Calculated properties

When two-layer ZrSe2 with antiparallel alignment and atomic planes ordered AbC AcB from bottom to top (biaxial strain of +4%, stacking sequence read from the bottom up, capital letters denote anions) is calculated with r²SCAN+rVV10 (remark: not checked against measurements), the interlayer separation measured between the facing planes of atoms is 3.158 Å, the potential step ΔV (upper minus lower vacuum) is 28.8 mV, the in-plane rigid-layer mode frequency is 13.6 cm⁻¹, the ω_LBM (rigid layers) is 30.5 cm⁻¹, the ΔV (electrostatic potential averaged over atomic sites, top layer − bottom layer) is 22.5 mV and the areal density of electrons transferred from the bottom to the top layer is -0.71 ×10¹² cm⁻². We ran rev-vdW-DF2 on the AbBcA BaCcB structure of bilayer α-In2Se3 with octahedral sides in and tetrahedral sides out (biaxial strain of -1%, stacking sequence read from the bottom up, capital letters denote anions) (remark: not checked against measurements; a layer's own planes slip at some shifts, so it may keep its form only by symmetry; sensitive to the choice of valence shells) and found that its interlayer separation measured between the facing planes of atoms is 2.941 Å.